First-principles data

According to HSE06, the (100) surface of Ag2B2SSe3 [C2] (9.0 Å film) has an EA of 3.66 eV. According to r2SCAN, the (110) LaNbO$_4$ surface [Cmc2$_1$] (7.6 Å thin film) has an EA of 1.96 eV. At the r2SCAN level, a neutral sulfur vacancy defect (site 2 of 9) in a sheet of HfSn$_4$S$_9$Se (30 atoms per supercell) shows an EA of 5.18 eV. According to LDA, the (100) CaInO$_2$Cl surface [C2/m] (5.4 Å thin film) has an EA of 5.71 eV. According to r2SCAN+D3(BJ), the (100) ZnSb$_2$ surface [P4$_3$2$_1$2] (8.9 Å thin film) has an EA of 3.99 eV. At the HSE06 level, the (010) Fe$_2$P$_2$O$_7$ surface [P2$_1$/c] (14.7 Å thin film) shows an EA of 2.40 eV. At the HSEsol level, the (010) surface of Pb3SnS4 [P21/m] (6.2 Å film) shows an EA of 3.66 eV. According to HSE06, the (100) In$_2$AlPAs$_2$ surface [I$\bar{4}$m2] (6.2 Å thin film) has an EA of 4.50 eV. At the N12 level, the (010) CuInS$_2$ surface [Pnma] (9.5 Å thin film) shows an EA of 4.48 eV. Measurements on CuInS2 (chalcopyrite, I-42d) find an electron affinity of 4.04 eV. At the LDA level, the (110) Al$_2$SiS surface [I$\bar{4}$2d] (15.7 Å thin film) shows an EA of 4.61 eV. At the PBEsol level, the (100) K$_2$CN$_2$ surface [C2/m] (10.9 Å thin film) shows an EA of 1.22 eV. At the PBEsol level, the (11-20) surface of CdHg4Se2Te3 [R3m] (4.5 Å film) shows an EA of 3.89 eV.